DFT results

the reaction HCOOH* → HCOO* + H* on Rh(111) precovered with 6.0 CO per nm², 1.01 nm² cell
functional: optB88-vdW//rev-vdW-DF2
remark: the same calculation in rev-vdW-DF2 missed its lab check on clean surfaces' barriers
transition-state energy relative to the adsorbed reactant: 0.61 eV
reverse Ea relative to isolated adsorbed products: 0.98 eV

the reaction Ru(cyclo[C(C(CH3)2)CHCHC(CH3)CHCH])* → Ru* + cyclo[C(C(CH3)2)CHCHC(CH3)CHCH]* on Ru(0001)
functional: rev-vdW-DF2
remark: this method missed its lab check; the barrier may be too low, as DFT didn't follow the whole path
transition-state energy relative to the adsorbed reactant: 0.39 eV